DFT results

Q: What does HSE06 give for GeS2 (space group Fd-3m)?
A: The calculated bandgap energy is 1.14 eV.
Experimentally, GeS2 (phase not stated) has a band gap of 3.4 eV.